DFT results

Co₂CeSi₂ in I4/mmm, #139 by PET-OMat-S (machine-learned potential) → ΔHf -0.8 eV/atom
Nb₂Y₃La₃O₁₄ in C2, #5 by DFT-LDA → average volume per atom 13 Å³ per atom
marcasite-type OsSb₂, Te dopant on a Sb site, on 1 of 16 sublattice sites by DFT (PBE) → lattice parameter a 6.005 Å, cell length b 6.743 Å, lattice parameter c 3.277 Å, mean dopant-site bond length (CN = 6) 2.927 Å, atomic volume change ΔΩ/Ω0 0.403 %
TiSi in Cmmm, #65 by DFT (PBEsol) → lattice parameter a 3.631 Å, cell length b 4.101 Å, lattice parameter c 3.787 Å, density ρ 4.474 g/cm^3, mean nearest-neighbour (NN) spacing 2.623 Å, shortest nearest-neighbor distance 2.623 Å; vs expt.: TiSi (Pnma): density 4.32 g/cm³ (X-ray)